DFT results

SiCl2 adsorbed on α-cristobalite SiO2(101) with 2.4 OSiMe3 and 2.4 OH per nm² (coverage 0.61 per nm², reacted: SiCH3Cl2 (with CH3 from the surface, on Si)) was studied in rev-vdW-DF2//r²SCAN+rVV10 (remark: not checked against measurements; one of several forms of this termination; other products may be lower), where its reactive adsorption energy from the gas (negative if exothermic) equals -1.67 eV. COS adsorbate on a hydroxylated monoclinic HfO2(-111) surface with terminal and bridging OH coverages of 2.3 and 2.3 per nm², respectively (coverage 0.76 per nm², reacted: CHSO2 (with OH from the surface, on Hf)) was studied in RPBE-D3//r²SCAN+rVV10 (remark: not checked against measurements; other products may be lower), where its reactive adsorption energy from the gas (negative if exothermic) equals -0.33 eV. SF6/Si(100)-(2×1) with NH2 and H on opposite ends of each dimer and every NH2 on the same side of the row (coverage 0.85 per nm², reacted: split into SF4 (unbound) and 2 × F (on Si), 2 S-F bonds opened) was studied in rev-vdW-DF2//r²SCAN+rVV10 (remark: not checked against measurements; other products may be lower), where its reactive adsorption energy from the gas (negative if exothermic) equals -4.17 eV.